Simulation summary

ScRhTe (F-43m) (temperature: 300) was studied in DFT (r2SCAN), where its r2SCAN BTE lattice thermal conductivity along c at room temperature equals 13.13 W m-1 K-1.